[PBE0-D3(BJ)//ωB97X-D3(BJ)] gaseous BCl(PH3), name: chloro(phosphine)boron (remark: not checked against measurements): anion vertical detachment energy (the anion is rearranged) = 0.89 eV
[B2GP-PLYP-D3(BJ)//ωB97X-D3(BJ)] gaseous W(OH)3, name: trihydroxotungsten (remark: not checked against measurements; spin-contaminated): anion vertical detachment energy = 0.98 eV
[PBE0-D3(BJ)//ωB97X-D3(BJ)] gaseous SiF3(NH2), name: aminotrifluorosilane (remark: not checked against measurements; the ion is at best metastable): anion vertical detachment energy = 1.78 eV
[ωB97M-V//ωB97X-D3(BJ)] gaseous Ta(NtBu)(NMe2), name: (tert-butylimido)(dimethylamido)tantalum (remark: not checked against measurements; spin-contaminated): anion vertical detachment energy = 1.13 eV
[r2SCAN-D4//ωB97X-D3(BJ)] gaseous CHFCl2, name: dichlorofluoromethane (remark: not checked against measurements; not a one-electron transition, so may not be a spectrum's first strong band): anion vertical detachment energy (the anion is in loosely held pieces) = 3.67 eV
[PBE0-D3(BJ)//ωB97X-D3(BJ)] gaseous Ni(N2), name: (dinitrogen)nickel (remark: not checked against measurements; an electronic state is unsure): anion vertical detachment energy (the anion is in loosely held pieces) = 1.03 eV
[r2SCAN-D4//ωB97X-D3(BJ)] gaseous Nb(SH)3, name: tris(sulfanyl)niobium (remark: not checked against measurements): anion vertical detachment energy (the anion is rearranged) = 2.37 eV
[CCSD(T)//ωB97X-D3(BJ)] gaseous AlCl3(NHMe2), name: trichloro(dimethylamine)aluminium (remark: not checked against measurements; the ion is at best metastable): anion vertical detachment energy = 1.51 eV
[PBE0-D3(BJ)//ωB97X-D3(BJ)] gaseous Ti(NEt2), name: (diethylamido)titanium (remark: not checked against measurements): anion vertical detachment energy = 0.61 eV
[ωB97M-V//ωB97X-D3(BJ)] gaseous RuF2Cl2, name: dichlorodifluororuthenium (remark: not checked against measurements): anion vertical detachment energy = 4.95 eV
[B2GP-PLYP-D3(BJ)//ωB97X-D3(BJ)] gaseous GeMe3(OCH2CF3), name: trimethyl(2,2,2-trifluoroethoxy)germane (remark: not checked against measurements; the ion is at best metastable): anion vertical detachment energy = 1.37 eV
[ωB97M-V//ωB97X-D3(BJ)] gaseous ZnHI, name: hydridoiodozinc (remark: not checked against measurements; probably a little low, as the bonds to iodine come out too short): anion vertical detachment energy = 1.50 eV
[r2SCAN-D4//ωB97X-D3(BJ)] gaseous Co(NMe2), name: (dimethylamido)cobalt (remark: not checked against measurements): anion vertical detachment energy = 1.14 eV
[PBE0-D3(BJ)//ωB97X-D3(BJ)] gaseous C7F8, name: octafluorotoluene (remark: not checked against measurements): anion vertical detachment energy = 2.02 eV
[CCSD(T)//ωB97X-D3(BJ)] gaseous Fe(CO)2, name: dicarbonyliron (remark: not checked against measurements; a ground state's spin is unsure; spin-contaminated): anion vertical detachment energy = 0.90 eV
[ωB97M-V//ωB97X-D3(BJ)] gaseous Ru(PF3)3, name: tris(trifluorophosphine)ruthenium (remark: not checked against measurements; spin-contaminated): anion vertical detachment energy = 3.20 eV